compound & symmetry & functional & result \\
\hline
C12H8CdN2O5 & P-1 & r2SCAN+rVV10 shifted to the HSE06 gap & refractive index at long wavelengths 1.86; electronic permittivity 3.45; refractive index at 589 nm 1.93; birefringence at long wavelengths 0.410; birefringence at 589 nm 0.502; Abbe number 15 \\
Pt2PdAl & P4/mbm & DFT (r2SCAN) & mean Bader charge (Pt) -0.84 e; mean Bader charge (Pd) -0.46 e; mean Bader charge (Al) 2.14 e \\
C10H14N8O2 & P-1 & hybrid DFT (HSE06) & calculated least direct gap 2.64 eV; calculated band gap with spin-orbit coupling 2.24 eV \\
B2 YbZn & Pm-3m & DFT (r2SCAN) & absorption of a small sphere in water (400 to 700 nm) 24 μm²/μm³; absorption of a small sphere in water (700 to 1350 nm) 4.7 μm²/μm³ \\